Calculated properties

We ran r²SCAN+rVV10 on the band of the Si-O stretch of OH bonded to Hf and Si (one mode per cell) at the reacting site after the step Hf-O-H* + SiMe3(NMe2) → Hf-O-SiMe3* + HNMe2 (earlier: HfCl4 binds at O-H and loses Cl as HCl, then H2O replaces the grafted group's Cl with OH, releasing HCl (three times)) on α-cristobalite SiO2(101) with a single-silanol density of 4.9 nm⁻² (cell covering 1.6 square nanometres) (remark: such values missed their lab check in r2SCAN+rVV10; the product may have lower forms) and found that its wave number (harmonic) is 855 1/cm and its harmonic frequency of the deuterated isotopologue (D replacing H) is 857 1/cm.